Simulation summary

formula; space group; case; functional; remark; result; measured
Zr2CS MAX phase; P63/mmc; (11-20) facet, d_slab = 8.5 Å; SevenNet-l3i5 (machine-learned potential); -; γ_surf 1.70 J/m2; -
Ga3NPAs; Cm; (010) facet, d_slab = 3.7 Å; DFT (PBEsol); -; CBM depth below vacuum 3.63 eV; -
ordered BaZr0.5Ti0.5O3; Fm-3m; -; r2SCAN meta-GGA; -; atomic volume 13.8 Å3/atom; -
ordered InP0.25As0.5Sb0.25; P3m1; neutral antimony on the arsenic site (site 1 of 2), 32-atom supercell, elemental reference states; SevenNet-0 (machine-learned potential); -; formation energy E_f 0.36 eV; -
Sc2Te3; R-3m; 2D sheet, N = 2 layers; PBE+D3(BJ); -; CBM depth below vacuum 4.84 eV; -
Sb2SeTe2; -; 2D sheet; DFT-LDA; doubtful; CBM depth below vacuum 4.70 eV; -
Nb2VN3; P-6m2; tantalum on the niobium site (site 1 of 2), Ta doping level: 25%; TPSS; -; average DOS within approximately ±0.4 eV of the Fermi level 0.179 states/eV per atom; -
AuCuSnBi; P3m1; (11-20) facet, d_slab = 6.7 Å; r2SCAN meta-GGA; -; average DOS within approximately ±0.2 eV of the Fermi level 0.507 states/eV per atom; -
ordered AlTe0.375Se0.375S0.25; Pm; -; r²SCAN+D3(BJ); -; mean bond length at the Al site for 4-fold coordination 2.514 Å; -
vacancy-ordered double perovskite Cs2PbCl6; -; (110) facet, d_slab = 15.3 Å; PW91; doubtful: it includes the strain energy of another functional's geometry; γ_surf 0.07 J/m2; -
PbZnS2; Cm; (010) facet, d_slab = 7.6 Å; PW91; doubtful: the cells may differ in a second way, such as a distortion that only some of them made, so their differences needn't come from the stated change; CBM depth below vacuum 3.23 eV; -
CaCl2; Fm-3m; (311) surface, 10.0 Å film; HSE06@PBE; -; theoretical electronic band gap 6.62 eV; bulk CaCl2 (Pnnm): band gap = 10.5 eV (single crystal, XPS and quantum yield)
ordered Ga0.5Al0.5N; P3m1; (11-20) facet, d_slab = 4.7 Å; DFT (PBEsol); -; γ_surf 2.23 J/m2; -
Pb; -; (001) thin film, approx. thickness 7 Å, Bi instead of the outermost Pb; BLYP; -; average DOS within approximately ±0.2 eV of the Fermi level 0.717 states/eV per atom; -
ordered AlP0.6As0.4; R3m; (11-20) facet, d_slab = 4.0 Å; HSE03; -; theoretical electronic band gap 2.66 eV; -
hexagonal LiO; P63/mmc; fluorine on the oxygen site, 1 out of 16; DFT (PBE); -; energy of substitution -1.87 eV; -